DFT results

r2SCAN-L predicts that Fe substituting for Zn (site 3 of 3) in MgZn6O7 (I-4m2) (16.7% Fe) (remark: doubtful: the moment doesn't fit the electron count, so bands are partly filled on this k-mesh) has a total magnetic moment per cell of 4.198 μB and a maximum site-projected spin moment of 3.606 μB.
r²SCAN predicts that cubic YRuRhSn (F-43m, cubic) has a mean density of states in a window of roughly ±0.2 eV centred on E_F of 0.137 states/eV per atom.
r²SCAN predicts that an O-for-C substitution (OC) in monoclinic Si5C (P2/m, monoclinic) (site fraction 1/4) has a mean density of states in a window of roughly ±0.4 eV centred on E_F of 0.065 states/eV per atom.
r²SCAN predicts that orthorhombic Hf2Co7NiGa6 (Fmm2, orthorhombic) has a theoretical density of 10.39 g/cm³, a mean NN distance of 2.497 Å, a lattice parameter along the a axis of 8.062 Å, a cell length b of 8.068 Å, a unit-cell edge length c of 12.25 Å and an average distance between Co and its 14 nearest neighbours of 2.699 Å.
r²SCAN predicts that the neutral Mo vacancy (VMo) (site 1 of 4) in cubic Nb3Mo13 (Pm-3m, cubic) (simulation box of 32 atoms) has a mean outward relaxation of the nearest neighbours around the defect of -0.024 Å and a maximum change in position of a host atom of 0.024 Å.
GGA-PBEsol predicts that a (110)-oriented surface of B2 ScIr (Pm-3m, cubic) (t_film = 11.3 Å) has a calculated band-gap energy of 0.00 eV.
r²SCAN gives monoclinic ordered TaW0.5Mo0.5N2 (P2/m, monoclinic) a mean density of states in a window of roughly ±0.4 eV centred on E_F of 0.381 states/eV per atom.
vdW-DF-C09 predicts that a Cu-for-Ir substitution (CuIr) in tetragonal Ti4IrAu (P4/mmm, tetragonal) (site fraction 1/4) (remark: doubtful: it includes the strain energy of another functional's geometry) has a substitution energy of 1.79 eV.
SevenNet-l3i5 (machine-learned potential) predicts that rhombohedral ScCrAs2 (R-3m, rhombohedral) has a bulk modulus K of 68 GPa.
r²SCAN predicts that tetragonal LaY3Ag2 (P4/mmm, tetragonal) has a mean atomic volume of 27.8 Å^3/atom.
r²SCAN predicts that B substituting for Si in orthorhombic BeSiN2 (Pna21) (1 in 16) has a lattice parameter along the a axis of 4.953 Å, a cell length b of 5.716 Å, a unit-cell edge length c of 4.653 Å, an average distance from the dopant site to its 4 nearest neighbors of 1.621 Å and a change in cell volume per atom of -1.222 %.
PET-MAD-S 1.6 (machine-learned potential) gives tetragonal LiSrBi (P4/nmm, tetragonal) a bulk modulus K of 28 GPa.
r2SCAN+D3(BJ) gives orthorhombic NbSe5 (Cmcm, orthorhombic) a mean atomic volume of 24.8 Å^3/atom.
HISS+SOC gives tetragonal Ta3Mn (P4/mmm, tetragonal) a mean density of states in a window of roughly ±0.2 eV centred on E_F of 0.459 states/eV per atom and an avg. Fermi velocity v_F of 6.398 10⁵ m/s.
r²SCAN gives tetragonal ZnSnSb2 (I-42d, tetragonal) a lattice parameter along the a axis of 6.309 Å and a unit-cell edge length c of 12.67 Å. Measurements on it find a = 6.28, c = 12.56 Å (chalcopyrite).
MS-PBEl gives a neutral Y vacancy (next to 12 Ir, 1 Y and 3 Zr) in Y3ZrIr8 (Cm) (36-atom cell) (remark: doubtful: the average over energy may be far from the value at the Fermi level itself, and can even change the other way) a mean density of states in a window of roughly ±0.4 eV centred on E_F of 0.791 states/eV per atom.
GGA-PBEsol predicts that monoclinic HgZn2Te3 (Cc, monoclinic) has a lowest zone-center optical phonon frequency (negative if imaginary) of 27.60 cm^-1.
PBEsol+DMFT gives rhombohedral Mn2ZnC (R-3m, rhombohedral) a largest paramagnetic-state d-shell local moment at long times of 1.486 μB, a max. d-shell μ_inst of 2.354 μB and a QP mass enhancement of 3.483.
r2SCAN+D3(BJ)+SOC gives a neutral Cu antisite on the Ga site (CuGa) in tetragonal CaPtCuGa2 (I-4m2, tetragonal) (simulation box of 25 atoms) a mean density of states in a window of roughly ±0.4 eV centred on E_F of 0.453 states/eV per atom.
HSE predicts that a neutral Te vacancy (site 1 of 2) in CsCrTe2 (R3m) (28-atom cell) has a calculated largest energy gap near the Fermi level of 0.555 eV, a calculated electronic gap between occupied and empty levels of 0.000 eV, a total magnetic moment per cell of 23 μB and a maximum site-projected spin moment of 3.717 μB.
HSE gives a (010) film of Pb3Sn2Se5 (about 9 Å thick ({100} on the underlying cubic axes), with Mg for the outermost Sn) an ionization potential (IP) of 4.64 eV.
HSE predicts that a (010)-oriented surface of monoclinic Cs2SrSn2Se4 (C2/m, monoclinic) (t_film = 8.5 Å) (remark: doubtful: the cells may differ in a second way, such as a distortion that only some of them made, so their differences needn't come from the stated change) has a specific surface energy of 0.23 J/m2.
HSE predicts that neutral H in an interstitial position (H_i) in monoclinic Pb3Sn2HgTe6 (Pm, monoclinic) (24-site supercell, all Δμ = 0 relative to the elemental phases) (remark: doubtful: it includes the strain energy of another functional's geometry) has an energy of formation of 1.40 eV.
WC gives an In-for-Ga substitution (InGa) in orthorhombic BaAu2GaGe (Cmme, orthorhombic) (site fraction 1/6) (remark: doubtful: it includes the strain energy of another functional's geometry) a substitution energy of 0.17 eV.